DFT results

r2SCAN predicts that an O atom (bonded to 1 In and 2 Ga at 1.84 to 2.22 Å) in amorphous InGaZnO₄ (defect-free, melt-quenched sample 7) (remark: such values missed their lab check; a learned potential made the glass) has an oxygen-17 quadrupolar coupling C_Q of 5.05 MHz and an EFG asymmetry parameter η of 0.64.

HSE06//r2SCAN+rVV10 gives the reaction NH2(surface) + 1/2 Cl2(g) → Cl(surface) + 1/2 N2(g) + H2(g) on rearranged model of NH₂- and NH-bearing amorphous Si₃N₄ with Cl replacing NH₂ at an areal density of 3.4 nm⁻² (A = 1.16 nm² per surface cell) (remark: not checked against measurements; a rebuilt layer, which a real surface needn't reach; its edge-sharing tetrahedra may be unusually reactive; one patch of a glass that a learned potential made) a mean energy of reaction for building up this coverage from zero of -0.23 eV.

r2SCAN+rVV10 gives the reaction Al-O + H2O → Al-OH + H-O of one molecule with one Al-O bond in a-HfAl₂O₅ (scission of one typical 1.77 Å bond, first shell of attacked Al: 4 O, of departing O: 2 Al + 1 Hf, O-centered angles involving this bond 113° and 142°) (remark: this method missed its lab check on reaction energies; a learned potential made the glass; other bonds change too; the search is unsure in glasses with a metal; the attacked bond doesn't fully break) a ΔE_rxn (vs. free molecule + empty glass, negative = favourable) of 0.41 eV.

transition-state theory on rev-vdW-DF2//r2SCAN+rVV10 predicts that the reaction O-H* + Ge2H6 → O-GeH2(GeH3)* + H2 on amorphous SiO2 with 4.1 OH per nm² (1.45 nm² cell, gas at 10 Pa) (remark: this method missed its lab check on sticking probabilities; one patch of a glass that a learned potential made; the slab has a lower form) has a common logarithm of the net per-site reaction rate in s⁻¹ at 150 °C, competition from other reactions ignored of -13.5, a common logarithm of the net per-site reaction rate in s⁻¹ at 250 °C, competition from other reactions ignored of -11.0, a common logarithm of the net per-site reaction rate in s⁻¹ at 350 °C, competition from other reactions ignored of -9.2 and a common logarithm of the net per-site reaction rate in s⁻¹ at 450 °C, competition from other reactions ignored of -7.9.

LAK + Landauer transport gives Cl at the (101̄1)[12̄10] symmetric tilt boundary in hexagonal close-packed Ru (substituted for Ru, areal solute concentration 1.52 atoms/nm²) (remark: the same calculation in r2SCAN missed its lab check on pure metals' clean boundaries; may not be converged) a ΔRA relative to the clean boundary of 0.175 fΩ m², an areal resistance of 0.463 fΩ m², a mean reflection coefficient for electrons of 43.0 % and a Landauer conductance per unit area of 0.9283 ×10¹⁵ S/m².

rev-vdW-DF2//r2SCAN+rVV10 gives the etch step F2(g) → F (on a further Si) + F (on its neighbour Si), with the surface's Si-Si parted (the first reaction of F2 near the Si-Si dimer bond of (*Si)2(*SiH)SiH; doped with P; P in place of a subsurface Si, two bonds from the site) on Si(100)-(2×1), with one H on each dimer atom (1.18 nm² cell) (remark: not checked against measurements; the path was followed in a higher electronic state) a reaction energy relative to the separated reactants of -5.81 eV.

HSE06 predicts that C on O's site next to interstitial H in monoclinic HfO2 (P21/c) (on the O site with 3 Hf neighbours at a mean 2.08 Å, net spin 0 μB at charge +1 and 1 μB at charge 0) (remark: it has rearranged away from the named sites; a lower electronic state was found; one charge is never the lowest (negative U); from an extrapolated curve; such values missed their lab check) has a relaxation energy in charge state 0, from the equilibrium geometry of charge state +1 of 3.42 eV.

HSE06 ΔSCF predicts that a Si atom (bonded to 1 O at 1.66 Å, 2 Si at 2.36 to 2.60 Å and 1 Ge at 2.40 Å; 1.4 Å from the defect's centre; 0.8 Å into the Si0.75Ge0.25 from the interface) at an O vacancy (charge 0; 0.3 Å into the Si0.75Ge0.25 from the interface) in a stack of SiO₂ on (001)-oriented Si₀.₇₅Ge₀.₂₅ strained to match the silicon lattice (remark: atoms' shifts narrowly missed their lab check; one small model of the interface; the alloy is an ordered stand-in; the frozen core made Si's shifts 12% too large in test molecules) has a Si 2p XPS chemical shift relative to the average binding energy inside defect-free Si₀.₇₅Ge₀.₂₅ of 1.18 eV.

HSE06 ΔSCF on r2SCAN geometries predicts that the carbon–carbon complex (CO–CAl) in sapphire (Al₂O₃) (charge -3, atom: Al with 6 O at 1.83 to 2.29 Å and 1 C at 2.06 Å, 2.1 Å from the defect) (remark: such values missed their lab check, which had only other elements) has an Al 2p binding energy shift with respect to the pristine bulk of -0.86 eV.

rev-vdW-DF2 gives the reaction Si(CH3)(OC(CH3)(CHC(CH3)(O)))* → acac* + SiCH3* on Cu(111) (acac: acetylacetonate) (remark: this method missed its lab check) a forward barrier Ea,fwd, referenced to the adsorbed reactant of 0.72 eV.

PBEsol predicts that wurtzite GaN doped with 33.3% Y on the cation sites ((0001) growth plane, +1% biaxial strain, disorder represented by a single quasi-random Ga₃₂Y₁₆N₄₈ supercell) (remark: not checked against measurements) has a lattice parameter a of 3.431 Å and a unit-cell dimension along the c axis of 5.234 Å.

PBEsol + Boltzmann transport with a constant mean free path predicts that CsK2 (P63/mmc) (r2SCAN structure) (remark: the same calculation in r2SCAN missed its lab check) has an apparent carrier concentration from the magnitude of the mean Hall coefficient at 295 K of 1.36 ×10²² cm⁻³ and a μ_Hall/ℓ (T = 295 K, MFP ℓ in nm) of 1.22 cm²/Vs.

HSE06 on r2SCAN geometries predicts that N on C's site at the Si core of the basal 90° Shockley partial in SiC (P6₃mc, hexagonal) (4H polytype, Burgers vector 1/3⟨1-100⟩, line along ⟨11-20⟩, glide plane (0001), core structure: glide set, with the double-period reconstruction, one defect per 12.3 Å of line) (remark: not checked against measurements) has a ground-state charge of the core-segregated defect with EF at the middle of the band gap of 1 e, a most stable charge state in the bulk with the Fermi level at mid-gap of 1 e and an ε(+1/-1) − E_VBM,bulk at the core of 2.85 eV.

ωB97X-D3(BJ) predicts that the transition state of the gas-phase reaction HfCp2Cl2 + C6H5OH → Hf(OC6H5)CpCl2 + CpH (singlet path; second reactant: a molecular model of a phenolic hydroxyl; surface modeled: an oxidised carbon mask, or a resist) has a d(H–C) of the forming bond of 1.39 Å and a MBO(H···C) for the bond being formed of 0.47.

rev-vdW-DF2 predicts that cyclo-C(CH₂CH₃)CH₂CH₂CH₂CH adsorbed on Mo(110) has a smallest bond length between H of the adsorbate and Mo of the surface of 2.07 Å, a smallest bond length between C of the adsorbate and Mo of the surface of 2.22 Å, a longest carbon-carbon bond length in the adsorbate of 1.54 Å and a d(C–H) in the adsorbate of 1.15 Å.

rev-vdW-DF2 on r2SCAN+rVV10 geometries predicts that the reaction Si-O + HF → Si-F + H-O of one molecule with one Si-O bond in organosilicate glass (SiCOH) with CH2 as a quarter of its bridges (modelled as Si32C16O48H32) (at one 1.63 Å bond picked as typical, with the attacked Si bonded to 4 O, and the leaving O to 2 Si at an angle of 128° to the bond) (remark: not checked against measurements; the glass is a bond-switching model) has an encounter complex energy relative to the infinitely separated molecule and glass of -0.35 eV.